DFT results

Calculations on rhombohedral CaEu₂TeO₆ (space group R3̄, no. 148) with r2SCAN shifted to the HSE06 gap yield a computed excess of the optical onset over the energy gap of 0.14 eV, an absorption threshold for vertical transitions at α = 10 μm⁻¹ of 2.25 eV, an optical absorption coefficient for vertical transitions at a wavelength of 589 nm of 1.8 per μm and a maximum theoretical PV efficiency for a 0.5-micrometer-thick absorber (direct absorption only) of 18.7 %.
Calculations on CaPd2GeSi (space group P4/nmm) with DFT-r2SCAN yield an interband imaginary permittivity ε″ at 3 eV of 3.7 and an interband imaginary permittivity ε″ at 5 eV of 6.9.
Calculations on monoclinic SrSi₇N₁₀ (space group Pc, no. 7) with DFT-r2SCAN yield a Si 3p electron count per atom (filled states) of 1.1, a silicon 3p band centre (filled states only, valence band top at zero) of -4.99 eV, a N 2p electron count per atom (filled states) of 4.6 and a nitrogen 2p band centre (filled states only, valence band top at zero) of -3.52 eV.
Calculations on monoclinic KAgFeCl₅ (space group C2/c, no. 15) with r2SCAN+U+rVV10 yield a computed lowest direct bandgap of 0.93 eV.
Calculations on orthorhombic CaLa₂Pd₄As₄ (space group Pmmm, no. 47) with DFT-r2SCAN yield an interband imaginary permittivity ε″ at 3 eV of 14 and an interband imaginary permittivity ε″ at 5 eV of 7.9.
Calculations on monoclinic K₂Pb₂USe₆ (space group C2/m, no. 12) with r2SCAN+rVV10 yield an EFG tensor eigenvalue V_zz for U of 5.67 ×10²¹ V/m² and an EFG asymmetry parameter η at the U site of 0.73.
With r2SCAN+rVV10, we obtain for monoclinic Y₆Sn₂SbSe₃ (space group C2/m, no. 12) a plasma energy ħω_p of 3.13 eV, a root mean square (RMS) electron velocity on the Fermi surface of 6.74 ×10⁵ m/s, a ρλ of 34.5 ×10⁻¹⁶ Ω m², a min. plasma freq. of 2.99 eV, a max. plasma freq. of 3.21 eV and a ρλ along the most favorable axis of 31.8 ×10⁻¹⁶ Ω m².
Calculations on rhombohedral SrAg₃F₁₂ (space group R3̄c, no. 167) with DFT-r2SCAN yield a plasma energy ħω_p of 0.53 eV, a root mean square (RMS) electron velocity on the Fermi surface of 0.52 ×10⁵ m/s, a ρλ of 99.3 ×10⁻¹⁶ Ω m², a min. plasma freq. of 0.28 eV, a max. plasma freq. of 0.84 eV and a ρλ along the most favorable axis of 42.6 ×10⁻¹⁶ Ω m².